Formula & Space group & System & Method & Formation energy [eV per atom] \\
\hline
GdIn$_3$O$_6$ & P2$_1$/c, monoclinic & - & r2SCAN & -2.29 \\
NiCu$_4$P$_2$ & Cmcm, orthorhombic & - & r2SCAN+rVV10 & -0.17 \\
ZrAg5As2 & P21/m & no spin & r2SCAN+rVV10 & -0.27 \\
Zn$_3$PtO$_5$ & Pmn2$_1$, orthorhombic & spin-unpolarized & r2SCAN & -1.29 \\